Q: What does HSE06 ΔSCF on r2SCAN geometries give for an O atom (neighbours Ga at 1.87 Å (which has 4 O), In at 2.16 Å (5 O), In at 2.21 Å (5 O), In at 2.36 Å (5 O); 2.32 Å from the defect) at interstitial H (charge -1; as H on metal; nearest metals In at 2.1 Å, In at 2.1 Å, Zn at 2.7 Å, Ga at 2.7 Å and In at 2.7 Å) in amorphous InGaZnO4 (remark: not checked against measurements; a learned potential made the glass; usually not the lowest form at this charge; without the cell's charged background, about 0.2 eV higher per unit of positive charge)?
A: The core-level O 1s binding-energy shift (relative to its element's mean in the defect-free film) is -0.04 eV.